Compound & Symmetry & System & Functional & Remark & Result \\
\hline
Na2NiZnO4 & P2/m, #10 & uniaxial ε_[100] = +2.4%, ε⊥ = 0 & PET-MAD-S 1.6 (machine-learned potential) & - & lowest ω_opt(Γ) (< 0 if imaginary) 124.1 cm^-1 \\
ScPd2Zn2 & P-3m1, #164 & - & r²SCAN & - & c-axis resistivity–mean free path product 10.19 10⁻¹⁶ Ω m² \\
NaClF6 & R-3, #148 & - & r²SCAN & doubtful & average electron effective mass 2.07 m_e \\
CsFeF6 & R-3m, #166 & - & PBEsol+SOC & - & maximum local spin moment 2.285 μB; maximum magnitude of the site-projected orbital moment 0.006 μB \\
2H-silver aluminate & - & - & CHGNet 0.3.0 (machine-learned potential) & - & energy relative to the R-3m phase 0.00 meV/atom \\
TiIr2 & Cmmm, #65 & - & LDA & - & formation energy per atom -0.81 eV per atom \\
CdHg2ZnS4 & Cm, #8 & -1% axial strain in the [100] direction & Stillinger-Weber (force field) & - & atomic volume 23.5 Å3/atom \\
NbV3S10 & Pm & - & r²SCAN & doubtful: it includes the strain energy of another functional's geometry & energy of mixing ΔE_mix (reference states: V2S5 and Nb2S5, both in space group P21/m) 10.48 meV/atom \\
Mg2HgTe3 & Cc, #9 & - & HSE06 & - & computed bandgap 2.04 eV \\
Os2N & P6_3/mmc, #194 & - & TM & - & atomic volume 11.3 Å3/atom \\
In2CS & P-4m2, #115 & - & PBE0 & - & computed lowest direct bandgap 1.849 eV \\
CsLiHgTe2 & Cmme, #67 & - & PET-MAD-S 1.6 (machine-learned potential) & - & compression modulus 14 GPa \\